crystal; symmetry; functional; result
Y₅PTe₄; I4/mmm; r²SCAN+rVV10; "nearest neighbours (Y–P) 2.67 Å; nearest neighbours (Y–Te) 3.03 Å"
CuGaAl₄; I4₁/amd; r2SCAN meta-GGA; "nearest neighbours (Cu–Al) 2.49 Å; nearest neighbours (Ga–Al) 2.61 Å"